When MgScPt (space group #63) (biaxial ε∥ = -3%, (001) plane) is calculated with r2SCAN, the electronic DOS in a window of about ±0.2 eV centered on the Fermi energy is 0.581 states/eV per atom, the elastic strain energy is 19.82 meV atom⁻¹ and the mean in-plane stress (negative in compression) is -5.555 GPa. When Nb5Fe (space group P4/mmm) (+1.6% biaxial strain in the (001) plane) is calculated with TASK, the electronic DOS in a window of about ±0.2 eV centered on the Fermi energy is 0.999 states/eV per atom, the spin polarisation in the vicinity of the Fermi level is 7.72 % and the largest atomic spin magnetic moment is 2.684 μ_B. We ran TPSS on La2Ni4ZnGe3 (space group #115) (keeping the La2Rh4ZnGe3 lattice) and found that its electronic DOS in a window of about ±0.2 eV centered on the Fermi energy is 0.748 states/eV per atom. We ran HISS on Ti4GeC2P (space group #187) (remark: doubtful: the average over energy may be far from the value at the Fermi level itself, and can even change the other way) and found that its electronic DOS in a window of about ±0.2 eV centered on the Fermi energy is 0.293 states/eV per atom.